| Crystal | Space group | Functional | Calculated least direct gap [eV] |
|---|---|---|---|
| orthorhombic ZnInON | No. 29 | hybrid DFT (HSE06) | 1.37 |
| trigonal Ca4Sb2O9 | No. 165 | hybrid DFT (HSE06) | 4.94 |